Simulation summary

Within HSE06, Ga₂O₅Si (Pnnm, #58) is found to have a bulk modulus calculated with the HSE06 hybrid functional of 140.5 GPa, a modulus of rigidity from HSE06 of 72 GPa and an elastic modulus E at the HSE06 level of 185 GPa.
pyroxene-type BiGaO₃ was studied in HSE06, where its bulk modulus calculated with the HSE06 hybrid functional equals 89 GPa, its modulus of rigidity from HSE06 equals 43 GPa and its elastic modulus E at the HSE06 level equals 110 GPa.
Within HSE06+D3, Cu2BeGeTe4 (I-4) is found to have a bulk modulus calculated with the HSE06 hybrid functional of 63 GPa, a modulus of rigidity from HSE06 of 32 GPa, an elastic modulus E at the HSE06 level of 82 GPa, a mean sound velocity vm of 2.548 km/s and a minimum shear modulus of 20.3 GPa.
Within HSE06, CeO₈PbV₂ (I4̄m2, #119) is found to have a bulk modulus calculated with the HSE06 hybrid functional of 114 GPa, a modulus of rigidity from HSE06 of 36 GPa and an elastic modulus E at the HSE06 level of 97 GPa.